Calculated properties

compound & symmetry & method & volume [Å³ per atom] \\
\hline
Zr2CuGeSi3 & Cmcm & r²SCAN & 16.3 \\
AgZn2GaSe4 & I-42m, No. 121 & r2SCAN+rVV10 & 23.5 \\
LaIr3Ga2 & P6/mmm, No. 191 & r²SCAN & 17.7 \\
Hf5Ge3 & P6_3/mcm, No. 193 & r2SCAN+rVV10 & 18.8 \\
Nb5Ge3C & P6_3/mcm, No. 193 & r²SCAN & 15.3 \\
BeCdGe2As4 & I-4, No. 82 & r²SCAN & 22.4 \\
Ta2CoB2 & P4/mbm, No. 127 & r²SCAN & 11.2 \\
KSnBr2F & P2_1/m, No. 11 & rev-vdW-DF2 & 27.4 \\
Nb2CrB2 & P4/mbm, No. 127 & GGA-PBEsol & 11.2 \\
InSbS2 & Pm, No. 6 & r2SCAN+rVV10 & 25.9 \\
BaInSb & P4/nmm & r2SCAN+rVV10 & 39.7 \\
Rb2ZnSnSe4 & I-4, No. 82 & r²SCAN & 32.2 \\
RbSb2Se4 & P-1 & r2SCAN+rVV10 & 30.1 \\
MoCoP2 & P63/mmc & r²SCAN & 13.1 \\
tavorite-type LiCr(PO4)F & - & r2SCAN+U & 10.6 \\
Cu6TiVSe8 & F-43m & r²SCAN & 22.2 \\